Calculated properties

Crystal, Symmetry, Case, Theory, Remark, Result
cubic AuMg7, Fm-3m, -, LAK, doubtful, electronic DOS in a window of about ±0.4 eV centered on the Fermi energy 0.444 states/eV per atom
PbBrI, R-3m, "neutral Br interstitial, 24-atom cell", vdW-DF-C09, -, cell spin magnetic moment 0.993 Bohr magnetons; largest local spin magnetic moment μ_spin 0.254 Bohr magnetons
La5InSe4, I4/m, -, PET-OMat-S (machine-learned potential), -, E_form -1.66 eV atom⁻¹
trigonal Mo2WTaC4 (11-20) surface, P3m1, t_film = 4.4 Å, r²SCAN, -, electronic DOS in a window of about ±0.2 eV centered on the Fermi energy 0.549 states/eV per atom
tetragonal K2Mg2AsBi, P4mm, -, r²SCAN+SOC, -, V/N 30.1 Å³/atom
tetragonal GaAu5Ba2 (100) surface, I4mm, t_film = 16.3 Å, optB88-vdW, -, vacuum work function 4.13 eV
orthorhombic AlGa5Co6 (010) surface, Cmmm, t_film = 6.0 Å, N12, -, vacuum work function 4.49 eV
KLi2LuSb2, P-3m1, "Ti substituting for Lu, 1 in 4", GGA-PBEsol, -, calculated HOMO-LUMO gap 0.000 eV